europium disilicide (P6/mmm, #191) was studied in r²SCAN, where its Eu 5d orbital occupancy per atom equals 2.0, its DOS-weighted average of E − EF over occupied Eu 5d states equals -3.18 eV, its Eu 4f orbital occupancy per atom equals 6.8, its DOS-weighted average of E − EF over occupied Eu 4f states equals -0.66 eV, its Si 3p orbital occupancy per atom equals 2.8 and its DOS-weighted average of E − EF over occupied Si 3p states equals -4.10 eV.

Within r²SCAN+rVV10, C14H13Cl2NO2S (P-1) is found to have a C 2p orbital occupancy per atom of 2.8, an occupied C 2p band center relative to the valence band maximum of -4.57 eV, a H 1s orbital occupancy per atom of 0.6, an occupied H 1s band center relative to the valence band maximum of -5.24 eV, an O 2p orbital occupancy per atom of 4.8 and an occupied O 2p band center relative to the valence band maximum of -3.60 eV.

Within r²SCAN, In2Ga4Sn (Cmmm) is found to have an In 5s orbital occupancy per atom of 1.2, a DOS-weighted average of E − EF over occupied In 5s states of -4.68 eV, an In 5p orbital occupancy per atom of 1.7, a DOS-weighted average of E − EF over occupied In 5p states of -3.62 eV, a Ga 4s orbital occupancy per atom of 1.3 and a DOS-weighted average of E − EF over occupied Ga 4s states of -5.23 eV.

HoNi4P2 (P42/mnm, #136) was studied in r²SCAN, where its Ho 5d orbital occupancy per atom equals 2.5, its Ni 3d orbital occupancy per atom equals 8.8, its DOS-weighted average of E − EF over occupied Ni 3d states equals -2.19 eV, its P 3p orbital occupancy per atom equals 3.8 and its DOS-weighted average of E − EF over occupied P 3p states equals -5.07 eV.

La2Ir2Al3 (C2/m, #12) was studied in r²SCAN, where its La 5d orbital occupancy per atom equals 2.2, its DOS-weighted average of E − EF over occupied La 5d states equals -2.43 eV, its La 4f orbital occupancy per atom equals 0.2, its DOS-weighted average of E − EF over occupied La 4f states equals -1.82 eV, its Ir 5d orbital occupancy per atom equals 8.1 and its DOS-weighted average of E − EF over occupied Ir 5d states equals -2.93 eV.

Within r²SCAN, Sc4InGa3 (Pmm2) is found to have a Ga 4s orbital occupancy per atom of 1.2, a DOS-weighted average of E − EF over occupied Ga 4s states of -6.34 eV, a Ga 4p orbital occupancy per atom of 2.6 and a DOS-weighted average of E − EF over occupied Ga 4p states of -2.14 eV.

Within r²SCAN, Zr10GeSb6 (P-31m) is found to have a Zr 4d orbital occupancy per atom of 3.3, a DOS-weighted average of E − EF over occupied Zr 4d states of -2.18 eV, a Ge 4s orbital occupancy per atom of 1.3, a DOS-weighted average of E − EF over occupied Ge 4s states of -9.01 eV, a Ge 4p orbital occupancy per atom of 3.0 and a DOS-weighted average of E − EF over occupied Ge 4p states of -2.79 eV.

Within r²SCAN+rVV10, Rb8HBr3Cl4 (R-3m, #166) is found to have a Rb 4p orbital occupancy per atom of 6.0, an occupied Rb 4p band center relative to the valence band maximum of -10.35 eV, a H 1s orbital occupancy per atom of 1.6, an occupied H 1s band center relative to the valence band maximum of -0.03 eV, a Br 4p orbital occupancy per atom of 5.8 and an occupied Br 4p band center relative to the valence band maximum of -2.10 eV.